First-principles data

Task: estimate the rev-vdW-DF2 result for the reaction MoH2Cp2* → MoHCp2* + H* on Mo(110) precovered with 4.6 NH per nm² (1.75 nm² cell).
Answer: length of the breaking Mo-H bond in the transition state 2.46 Å, TS imaginary mode frequency with a frozen slab (absolute value) 343 cm-1, net Bader charge of the adsorbate at the transition state -1.67 e and ZPVE correction to the forward barrier height -0.06 eV